Cs3TeO4F (space group P-43m) was studied in PBEsol, where its static k value equals 8.6. hexagonal YScCTe (space group P-6m2, no. 187) was studied in HSE06, where its lowest optical phonon frequency at Γ (imaginary shown as negative) equals 76.84 cm^-1.